| Formula | Case | Theory | Remark | Reverse barrier referenced to the products adsorbed separately [eV] |
|---|---|---|---|---|
| cleavage of SiH2I2* into SiH2I* + I* on a NbSi2(10-12) slab terminated by Si and pre-covered by 7.8 CH3O per nm² | 1.53 nm² cell | rev-vdW-DF2 | this method missed its lab check on clean surfaces' barriers; the surface itself rearranges; the layer rearranges into a higher form than its reference, and a lower one may exist; an adsorbed state may be short-lived; the saddle has no imaginary mode on a rigid slab | 2.08 |